First-principles data

V2Ta5 (space group I4/mmm) by PBEsol -> calculated band gap 0.00 eV
SrO (space group P63/mmc), +2% biaxial strain in the (11-20) plane, other dimensions held by PBEsol -> calculated band gap 2.86 eV [experimental value: unstrained SrO (phase not stated): band gap 5.7 eV (indirect, approximate)]
Ba2Bi2O5 (space group Ima2), -4.5% biaxial strain in the (001) plane by TASK -> calculated band gap 2.51 eV
BaScAgTe3 (space group Cmcm) by PBEsol -> calculated band gap 0.24 eV
MoCd6 (space group Fm-3m) by PBEsol -> calculated band gap 0.00 eV
ordered Hf0.2Ti0.8S2 (space group P-3m1), +3% biaxial strain in the (0001) plane by HSE06+D3(BJ) -> calculated band gap 0.89 eV
C20H19NO4 (space group P-1) by RS-DDH -> calculated band gap 3.82 eV
In6AlN3As4 (space group R3m) by HSE06 -> calculated band gap 0.00 eV
ordered Cd0.875Hg0.125Se0.125Te0.875 (space group R3m) by HSE06 -> calculated band gap 0.94 eV
Pt3Pb7 (space group Im-3m) by r2SCAN -> calculated band gap 0.00 eV
Zr2TiS4Se2 (space group P3m1), +2% uniaxial strain along [11-20] by HSE06+D3 -> calculated band gap 0.72 eV
In2GaSe2S (space group P3m1), at 0.5 GPa by HSE06+D3 -> calculated band gap 1.42 eV
ordered MgTiIrIn0.5Al0.5 (space group P-4m2), +1% biaxial strain in the (001) plane, other dimensions held by HSE06 -> calculated band gap 1.21 eV
In2Zn2O5 (space group P-3m1) by r2SCAN+rVV10 -> calculated band gap 1.53 eV [experimental value: In2Zn2O5 (phase not stated): band gap 2.8 eV (n-type conducting)]
PtNi4 (space group I4/m), +1.6% biaxial strain in the (001) plane by v2-sregTM -> calculated band gap 0.00 eV
Na3BrI2 (space group Imm2), on the lattice of Ag3BrI2 by HSE06 -> calculated band gap 5.10 eV